Simulation summary

Formula; Symmetry; Theory; Volume [Å³/atom]
CaFe₉Si₂; I4₁/amd, #141; PBE; 13.0